Simulation summary

| Crystal | Symmetry | System | Functional | Volume [Å³ per atom] |
|---|---|---|---|---|
| PbCd2SnSe4 | Pmm2, #25 | - | DFT (r2SCAN) | 25.8 |
| NbCu7 | Fm-3m | -1.6% biaxial strain in the (001) plane | SevenNet-0 (machine-learned potential) | 13.0 |
| CaMn2P2 | P-3m1, #164 | - | PET-OMat-S (machine-learned potential) | 17.0 |
| TaVCo4Mo2 | P-4m2, #115 | - | PET-OMat-S (machine-learned potential) | 13.0 |